Calculated properties

Crystal  Case  Functional  Remark  Adsorption energy before reaction (negative if bound) [eV]  Reaction energy (from the separated reactants to the separated products) [eV]  Reaction energy (from the separated reactants to the adsorbed products, before desorption) [eV]  Desorption energy of the gaseous product [eV]
(101)-oriented alpha-cristobalite SiO2 with a silanol number of 4.9 OH/nm2 (all single silanols)  reaction Y-O-H* + ZnEt2 → Y-O-ZnEt* + C2H6 (next cycle's ligand exchange; following O-H* + YCp3 → O-Y(C5H5)2* + CpH and then O-Y(C5H5)2* + H2O → O-Y(C5H5)(OH)* + CpH and then O-Y(C5H5)(OH)* + H2O → O-Y(OH)2* + CpH; the grafted Y is bonded to three O and one OH of the surface), cell area 1.63 nm²  r²SCAN+rVV10  not checked against measurements; a surface group had already gained or lost an atom, unlike in the equation; the reference surface relaxed to a lower form; the starting fragment isn't quite the equation's  -1.13  -1.12  -1.46  0.34
Ge(111)-H surface  reaction SiH3CH3(g) + H* → SiH2CH3* + H2(g) (exchange with a surface group; the two bonds swap partners) at a surface Ge atom, 1.25 nm² supercell  ωB97M-V//r²SCAN+rVV10 with a CCSD(T) cluster correction  not checked against measurements  -0.23  -0.36  -0.41  0.04
dimerized Si(100)-(2×1) with one terminal Si-Cl bond per dimer atom  etch step (*Si)2(*SiCl)Si• + PF5(g) → (*Si)2(*SiCl)SiF + PF4(g) (the dangling bond taking F from PF5), cell area 1.18 nm²  r²SCAN+rVV10  not checked against measurements  -0.23  -0.18  -0.45  0.27